At the HSE06 on r2SCAN geometries level, a Zn atom (bonded to 4 O at 1.90 to 2.10 Å) in a-InGaZnO4 at a low density of 4.75 g/cm³ (quenched structure 4, no defects) (remark: such values missed their lab check; a learned potential made the glass) shows a quadrupole coupling C_Q of ⁶⁷Zn of 16.7 MHz.